When Pb2AlNbO6 (P4/mmm) is calculated with HSE06@PBE, the calculated minimum direct band gap is 2.447 eV.